{"formula": "elementary step cyclo[C(CHCH)CH(O)CHCHCHCH]* → cyclo[C(CHC)CH(O)CHCHCHCH]* + H* on the Ru(10-11) surface", "xc": "harmonic transition-state theory on rev-vdW-DF2", "remark": "this method missed its lab check on barriers", "log10 k_fwd (s⁻¹) at 200 °C": 9.5, "log10 k_fwd (s⁻¹) at 300 °C": 10.2, "log10 k_fwd (s⁻¹) at 400 °C": 10.7, "log10 of the site-normalized backward rate constant in s⁻¹ at unit coverages, 300 °C": 5.7}
{"formula": "amorphous indium gallium zinc oxide with an atomic ratio of In:Ga:Zn = 1:3:6", "case": "O atom (bonded to 1 In, 1 Ga and 2 Zn; 3.65 Å from the defect) at an O vacancy (charge 0; the missing O was bonded to 2 Ga and 1 Zn; nearest metals Ga at 1.3 Å, Ga at 1.3 Å, Zn at 3.0 Å, Zn at 3.0 Å and Zn at 3.5 Å)", "xc": "DFT-r2SCAN", "remark": "not checked against measurements; a learned potential made the glass; includes a lasting rearrangement of the glass; with the core hole its sign may differ", "initial-state chemical shift of the O 1s binding energy from its mean in the defect-free film [eV]": -0.42, "change in the atom's initial-state O 1s binding energy on introducing the defect [eV]": -0.14}
{"formula": "missing C atom near the interface of SiO2 on the polar faces of 4H-SiC", "case": "1.3 Å deep in 4H-SiC from interface 1, SiO2 on the (0001) Si face, 4-fold Si-coordinated site", "xc": "DFT-HSE06", "remark": "one site in one model; this method missed its lab check", "isotropic 29Si hyperfine splitting constant of the atom bearing the most spin density, in the -1 charge state [MHz]": -453.1}
{"formula": "a-SiO2 (4.1 OH/nm²)", "case": "etch step (*O)3SiF + HCl(g) + H2O(g) → (*O)2SiClF + *OH + H2O(g) (HCl breaking the Si-O back bond, with H2O as the proton's relay), at the silicon atom that originally has one 1.58 Å Si-F bond and 1.60, 1.61 and 1.63 Å Si-O bonds, losing the 1.63 Å bond, 1.45 nm² per cell", "xc": "r²SCAN+rVV10", "remark": "one patch of a glass that a learned potential made; one site of one small amorphous model; the reference surface relaxed to a lower form; the surface is metastable, as it has a lower form", "vacuum-aligned HOMO level of the starting slab [eV]": -8.31, "vacuum-referenced lowest unoccupied eigenvalue of the slab prior to the step [eV]": -2.09, "highest occupied energy level of the slab relative to vacuum after the reaction step and removal of any gaseous product [eV]": -8.45, "E_LUMO − E_vac of the slab (after the step, any gaseous product desorbed) [eV]": -2.23}
{"formula": "gas-phase dissociative ionization e⁻ + ZnMe2(thf) → ZnMe2 + THF⁺ + 2 e⁻", "case": "thf: tetrahydrofuran", "xc": "PBE0-D3(BJ)//ωB97X-D3(BJ)", "remark": "not checked against measurements", "Eth (thermochemical, 0 K) [eV]": 9.30}
{"formula": "the gas-phase dissociative ionization e⁻ + SnH2(PH3) → SnH2⁺ (as loosely held pieces) + PH3 + 2 e⁻", "xc": "PBE0-D3(BJ)//ωB97X-D3(BJ)", "remark": "not checked against measurements", "Eth (thermochemical, 0 K) [eV]": 8.47}
{"formula": "(001) face of silicon (2×1 structure, rest of the surface covered with H)", "case": "band of the Si-H stretch of SiH bonded to Ge and two Si (one mode per cell) at the reacting site after the step Si2H6(g) → Si2H5* + H* (at the two atoms of one dimer (bare Si and bare Ge)), cell covering 2.4 square nanometres", "xc": "DFT-PBEsol", "remark": "the product may have lower forms", "vibrational frequency in the harmonic approximation [1/cm]": 2093}
{"formula": "gas-phase ion-pair formation e⁻ + ZnHPh → ZnH⁺ + Ph⁻ + e⁻", "xc": "B2GP-PLYP-D3(BJ)//ωB97X-D3(BJ)", "remark": "not checked against measurements", "Eth (thermochemical, 0 K) [eV]": 10.38}
{"formula": "single Si adatom on θ-TaN(0001), with a full layer of NH in the places of the next N", "xc": "rev-vdW-DF2", "remark": "the same calculation in r2SCAN+rVV10 missed its lab check on barriers; an idealized termination", "surface migration energy by the hopping mechanism, easiest direction [eV]": 0.681}
{"formula": "surface reaction N(CH3)2_ads → CH3NCH2_ads + H_ads on IrAl(110), Al/Ir termination", "xc": "RPBE//rev-vdW-DF2", "remark": "not checked against measurements", "reaction energy E_rxn, non-interacting separate adsorbates [eV]": -0.44}
{"formula": "reaction Al(N(CH3)2)(CH3)* → Al(CH3)* + N(CH3)2* on Mo(110)", "xc": "harmonic transition-state theory on r²SCAN+rVV10//rev-vdW-DF2", "remark": "the same calculation in rev-vdW-DF2 missed its lab check on barriers", "log10 k_fwd (s⁻¹) at 200 °C": 9.1, "log10 k_fwd (s⁻¹) at 300 °C": 9.7, "log10 k_fwd (s⁻¹) at 400 °C": 10.1, "log10 of the site-normalized backward rate constant in s⁻¹ at unit coverages, 300 °C": 7.2}
{"formula": "gas-phase reaction SiH3(CH2Ph) → SiH2 + toluene", "xc": "PBE0-D3(BJ)", "size of the imaginary frequency along the reaction coordinate at the transition state [1/cm]": 1137, "breaking Si-H bond length in the transition state [Å]": 1.507, "breaking Si-C bond length in the transition state [Å]": 2.334, "C···H separation in the TS structure for the nascent bond [Å]": 1.585}
{"formula": "MoO2(NH)Cl_ads → MoO2Cl_ads + NH_ads on Mo2N(001) (β phase, Mo/N surface termination)", "xc": "harmonic transition-state theory on RPBE//rev-vdW-DF2", "remark": "the program warned about an electronic state", "log10 k_fwd (s⁻¹) at 200 °C": 2.7, "log10 k_fwd (s⁻¹) at 300 °C": 4.5, "log10 k_fwd (s⁻¹) at 400 °C": 5.8}
{"formula": "bixbyite In2O3", "sg": "Ia-3", "case": "Ga on In's site next to N on O's site, charge -1, on the In site with 6 O at 2.18 Å, atom: N with 1 Ga at 1.98 Å and 3 In at 2.11 to 2.17 Å, part of the defect", "xc": "DFT-r2SCAN", "ground-state partial charge on nitrogen from Bader analysis [e]": -1.51}
{"formula": "isolated K adatom on an unsupported 1T-HfS2 monolayer", "xc": "rev-vdW-DF2", "remark": "depends on the cell's size; not checked against measurements", "uncharged-defect formation energy (μ_K from bulk bcc K) [eV]": -1.91}
{"formula": "pseudomorphic V on Ti(0001)", "case": "3 monolayers", "xc": "r²SCAN+rVV10", "remark": "the slab's magnetism may be an artefact", "surface work function [eV]": 3.67, "closest film–substrate contact to Ti, first film layer [Å]": 2.59, "surface-layer spin moment per atom, magnitude, from Hirshfeld analysis [μ_B]": 2.31, "εd − EF (top layer) [eV]": 0.75}